Calculated properties

potassium dimolybdate in C2/m by r2SCAN => hole effective mass along b 12 m₀, mh* along c 14 m₀, effective mass of holes normal to the (100) plane 41 m₀
Sr2BiTaO6 in C2/m by r2SCAN => mh at 6° to the (001) plane normal 0.48 m₀, mh* perpendicular to that direction 0.59 m₀
Bi3O4F in C2/c by r2SCAN => hole effective mass at 2 degrees from the crystallographic c direction 1.3 m₀, hole effective mass along b 4.0 m₀, effective hole mass along a direction tilted 2° from the normal to the b–c plane 10 m₀
C8H7F3O6PbS in P-1 by r2SCAN+rVV10 => m*h (11° off [10−1]) 5.0 m₀, hole effective mass mh* at 19° from [010] 16 m₀, m*h (23° off [1−11]) 26 m₀
CsHgF4 in C2/c by r2SCAN => hole mass 5° off the a-axis 14 m₀, hole effective mass along b 48 m₀
Cs2CeCl4F2 in C2/m by r2SCAN+rVV10 => hole effective mass along b 2.7 m₀, m*h (14° off [101]) 7.0 m₀, m*h (24° off [10−1]) 16 m₀
LiAgP2 in Cc by r2SCAN => hole effective mass at 20 degrees from the crystallographic c direction 0.30 m₀, hole effective mass along b 1.1 m₀, effective hole mass along a direction tilted 20° from the normal to the b–c plane 3.5 m₀
Li2TlInF6 in R-3 by r2SCAN => ab-plane hole mass 4.0 m₀, mh* along c 7.0 m₀
Zr2Pd2AlBi in I-42d by r2SCAN => ab-plane hole mass 1.3 m₀, mh* along c 1.7 m₀
Al2Se5 in I4/m by r2SCAN+rVV10 => ab-plane hole mass 0.86 m₀, mh* along c 2.2 m₀
C34H28O16 in P-1 by r2SCAN+rVV10 => hole mass along the a-axis 9.5 m₀
Tl3Al7S12 in P21 by r2SCAN => hole effective mass at 13 degrees from the crystallographic c direction 0.68 m₀, hole effective mass along b 3.3 m₀, effective hole mass along a direction tilted 13° from the normal to the b–c plane 4.4 m₀